amorphous InGaZnO4 (cooled at 270 K/ps), O atom (bonded to 2 In, 1 Ga and 1 Zn at 1.97 to 2.36 Å), defect-free, quenched sample 7 by r²SCAN with semicore states (remark: such values missed their lab check; a learned potential made the glass) -> quadrupole coupling C_Q of ¹⁷O -1.69 MHz
MnP-type NiSi(010)/12.3 C atoms per nm²/MnP-type NiSi(010) junction, stacking from bottom to top, close-packed rows parallel by r²SCAN (remark: an idealized interface; a lower structure may exist) -> net Bader charge per area of the C -11.5 e/nm²
dissociation of adsorbed CH₃CH(CH₃)N into CH₃C(CH₃)N* and H* on Al-terminated θ-CuAl₂(001) by RPBE//rev-vdW-DF2 (remark: not checked against measurements) -> reaction energy (each species adsorbed separately) 0.93 eV
a-InGaZnO (In:Ga:Zn = 2:2:1), O atom (bonded to 1 In and 2 Ga; 3.34 Å from the defect) at interstitial H (charge -1; as H on metal; nearest metals Ga at 1.5 Å, Ga at 2.5 Å, In at 2.6 Å, In at 3.0 Å and In at 3.1 Å) by r²SCAN (remark: not checked against measurements; a learned potential made the glass; usually not the lowest form at this charge; includes a lasting rearrangement of the glass; without the cell's charged background, about 0.2 eV higher per unit of positive charge; with the core hole its sign may differ) -> initial-state O 1s binding-energy shift (relative to its element's mean in the defect-free film) -0.19 eV, initial-state O 1s binding-energy shift (relative to the same atom without the defect) 0.01 eV
gas-phase reaction Si(OH)(OtBu)3 + H2O → Si(OH)2(OtBu)2 + tBuOH by PBE0-D3(BJ) (remark: not checked against measurements) -> reaction enthalpy at 298 K 5.4 kJ/mol, reaction entropy at 298 K and 1 bar 35 J/(mol K)
H₂O⁺ + TiCl₄ + 2e⁻ fragmentation channel of gas-phase TiCl₄(OH₂) under electron impact by PBE0-D3(BJ)//ωB97X-D3(BJ) (remark: not checked against measurements) -> thermochemical threshold energy at 0 K 12.70 eV
bare Ge(100), with buckled dimers (p(2×2)), Zn atom (in C2H5Zn; bonded to C, and to Ge of the surface) of reacted ZnEt2 (split into C2H5Zn (on Ge) and C2H5 (on Ge)), coverage 0.78 per nm² by PBEsol ΔSCF on r²SCAN+rVV10 geometries (remark: not checked against measurements; other products may be lower) -> core-level Zn 2p3/2 binding-energy shift (relative to Zn bonded to 2 C in gaseous ZnEt2) -1.59 eV
EtNH2 adsorbed on Si(100)-(2×1), with one Cl on each dimer atom, associative (non-dissociative) adsorption at 0.85 nm⁻² by r²SCAN+rVV10 -> shortest bond from adsorbate N to surface Si 1.95 Å, shortest hydrogen bond (N-H···Cl, from the adsorbate's H to the acceptor) 2.47 Å, largest change in C-N bond length on adsorption 0.034 Å, largest change in C-H bond length on adsorption -0.013 Å, largest change in N-H bond length on adsorption 0.010 Å
W(110) with adsorbed WBr₅ by detailed balance with unit sticking on r²SCAN+rVV10//rev-vdW-DF2 (remark: the same calculation in rev-vdW-DF2 missed its lab check on binding energies; some starts fell apart, so it may be short-lived) -> log10 of the desorption rate constant in s⁻¹ (200 °C) -52.9, log10 of the desorption rate constant in s⁻¹ (300 °C) -40.5, log10 of the desorption rate constant in s⁻¹ (400 °C) -31.9
polar orthorhombic (Pca21) Hf0.5Zr0.5O2 with Y on 6.25% of the cation sites and Ta on 6.25% of the cation sites, (001) film at -2% biaxial strain, one quasi-random Hf14Zr14Y2Ta2O64 cell by r²SCAN+rVV10 -> density 8.455 g/cm³, effective polar phonon frequency 323 cm-1
surface dissociation step AlCl₂F* + * → AlClF* + Cl* on Al/Ni-terminated NiAl(110) by rev-vdW-DF2 (remark: this method missed its lab check) -> activation barrier from the adsorbed reactant 0.37 eV, energy of the transition state relative to the gas-phase reactant -1.41 eV
gas-phase reaction SiF → Si + F by a collision-limit estimate on ωB97M(2)//PBE0-D3(BJ) (remark: not checked against measurements) -> log10 of an upper bound on the high-pressure rate constant in s⁻¹ (200 °C) -49.0, log10 of an upper bound on the high-pressure rate constant in s⁻¹ (300 °C) -37.8, log10 of an upper bound on the high-pressure rate constant in s⁻¹ (400 °C) -29.9
isolated slab of 6 cation layers cut parallel to the (100) plane of β-Ga₂O₃ (space group C2/m), indexed with a = 12.2 Å, b = 3.0 Å, c = 5.8 Å, (2×1) surface cell, unpassivated by one-shot HSE06 on r²SCAN+rVV10 orbitals and geometries (remark: this method missed its lab check; the k-mesh can miss a band edge) -> ionisation energy (from the bulk band edge, mean of both faces) 8.17 eV
wurtzite-type GaN with charge-balanced vacancy concentrations of 2.08% on the cation sublattice and 2.08% on the N sublattice, homogeneous ferroelectric switching via the layered hexagonal (h-BN-like) state, Ga₄₇N₄₇ supercell, zero external stress by GGA-PBEsol -> spontaneous polarization (half the charge switched along c) 128.5 μC/cm²
dried amorphous SiO2, with strained, exposed Si and 1.4 free OH per nm², reaction O-H* + HfCl4 → O-HfCl3* + HCl, 1.45 nm² cell by optB88-vdW//r²SCAN+rVV10 (remark: r2SCAN+rVV10 missed its lab check on barriers; a lower path may exist; one patch of a glass that a learned potential made; the slab has a lower form) -> activation barrier (from the adsorbed state) 0.83 eV, transition-state energy (relative to the separated reactants) -0.43 eV
gaseous ZrCp2⁻, quartet, anion of: bis(cyclopentadienyl)zirconium by B2GP-PLYP-D3(BJ)//ωB97X-D3(BJ) -> electronic energy of the doublet relative to the quartet 0.26 eV